{"formula": "triclinic CaGd4O7", "sg": "P-1", "xc": "r2SCAN (on a learned potential's structures, which DFT didn't relax again where its forces were small, with any size correction from that potential's own relaxations)", "remark": "here with no correction for the supercell's size", "oxygen vacancy migration energy for three-dimensional diffusion [eV]": 1.30}
{"formula": "Gd3Y13O24", "sg": "P1", "xc": "r2SCAN (on a learned potential's structures, which DFT didn't relax again where its forces were small, with any size correction from that potential's own relaxations)", "oxygen vacancy migration energy for three-dimensional diffusion [eV]": 1.13}
{"formula": "cubic SrTiO3", "sg": "Pm-3m", "xc": "r2SCAN+rVV10 (on a learned potential's structures, which DFT didn't relax again where its forces were small, with any size correction from that potential's own relaxations)", "oxygen vacancy migration energy for three-dimensional diffusion [eV]": 0.58}
{"formula": "trigonal NiGeTeO6", "sg": "P-31c", "xc": "r2SCAN+U (on a learned potential's structures, which DFT didn't relax again where its forces were small, with any size correction from that potential's own relaxations)", "remark": "here with no correction for the supercell's size", "oxygen vacancy migration energy for three-dimensional diffusion [eV]": 2.85}
{"formula": "rhombohedral CaGe(BO3)2", "sg": "R-3", "xc": "r2SCAN (on a learned potential's structures, which DFT didn't relax again where its forces were small, with any size correction from that potential's own relaxations)", "oxygen vacancy migration energy for three-dimensional diffusion [eV]": 1.74}
{"formula": "HoCrO3", "sg": "Pnma", "xc": "r2SCAN+U (on a learned potential's structures, which DFT didn't relax again where its forces were small, with any size correction from that potential's own relaxations)", "remark": "here with no correction for the supercell's size", "oxygen vacancy migration energy for three-dimensional diffusion [eV]": 1.23}
{"formula": "monoclinic NiAu2GeO4", "sg": "P2/m", "xc": "r2SCAN+U (on a learned potential's structures, which DFT didn't relax again where its forces were small, with any size correction from that potential's own relaxations)", "remark": "here with no correction for the supercell's size", "oxygen vacancy migration energy for three-dimensional diffusion [eV]": 4.07}
{"formula": "MgHfO3", "sg": "R3c", "xc": "r2SCAN (on a learned potential's structures, which DFT didn't relax again where its forces were small, with any size correction from that potential's own relaxations)", "oxygen vacancy migration energy for three-dimensional diffusion [eV]": 0.95}
{"formula": "zircon-type ScPO4", "sg": "I41/amd", "case": "ion: O, by: vacancy, directions: 3", "xc": "r2SCAN (on a learned potential's structures, which DFT didn't relax again where its forces were small, with any size correction from that potential's own relaxations)", "oxygen vacancy migration energy for three-dimensional diffusion [eV]": 1.78}